DFT results

Ba2ZrTiS6 (Cm) by DD-r2SCANH with spin-orbit coupling => smallest vertical gap relative to the band gap Eg, both from DD-r2SCANH 0.00 eV
ZrAs2O7 (P21) by DD-r2SCANH with spin-orbit coupling => smallest vertical gap relative to the band gap Eg, both from DD-r2SCANH 0.10 eV
Zr4O11H6 (C2) by DD-r2SCANH with spin-orbit coupling => smallest vertical gap relative to the band gap Eg, both from DD-r2SCANH 0.00 eV
Cu2BeSiTe4 (I-4) by DD-r2SCANH with spin-orbit coupling => smallest vertical gap relative to the band gap Eg, both from DD-r2SCANH 0.33 eV
NiAs-type magnesium selenide by DD-r2SCANH with spin-orbit coupling => smallest vertical gap relative to the band gap Eg, both from DD-r2SCANH 0.12 eV
LiYF4 (I41/a) by DD-r2SCANH with spin-orbit coupling => smallest vertical gap relative to the band gap Eg, both from DD-r2SCANH 0.00 eV
Ba3Ge2Si2Te (P21/m) by DD-r2SCANH with spin-orbit coupling => smallest vertical gap relative to the band gap Eg, both from DD-r2SCANH 0.06 eV
BeAl2SiN4 (Pc) by DD-r2SCANH => smallest vertical gap relative to the band gap Eg, both from DD-r2SCANH 0.09 eV
Nb4O9(O2) (P1) by DD-r2SCANH with spin-orbit coupling => smallest vertical gap relative to the band gap Eg, both from DD-r2SCANH 0.16 eV
silicon carbide (R-3m) by DD-r2SCANH => smallest vertical gap relative to the band gap Eg, both from DD-r2SCANH 1.63 eV
Na2GaF5 (Cmcm) by DD-r2SCANH with spin-orbit coupling => smallest vertical gap relative to the band gap Eg, both from DD-r2SCANH 0.01 eV
RbLiHfS3 (Cmcm) by DD-r2SCANH with spin-orbit coupling => smallest vertical gap relative to the band gap Eg, both from DD-r2SCANH 0.19 eV